Compound  Space group  Theory  Result
CuMn4O8  C2/m  r2SCAN+U  magnetic moment 1.00 μB/atom
Y3In3USe8  R-3m  r2SCAN+rVV10 shifted to the HSE06 gap  n(E ⊥ c) at 589 nm 2.92; refractive index at 589 nm for light polarized along c 3.01
NH4CuWSe4  P1  r2SCAN+rVV10 shifted to the HSE06 gap  calculated absorption onset relative to the band gap 0.47 eV; photon energy hν at the 10 per micron onset of direct absorption 2.31 eV; absorption coefficient at 589 nm from direct transitions 0.00 per μm; ideal PCE at 0.5 μm absorber thickness (direct transitions only) 13.5 %
CaZn3  Cmcm  r2SCAN  real part of the dielectric function at 633 nm -7.0; optical dielectric constant (imaginary part, 633 nm) 20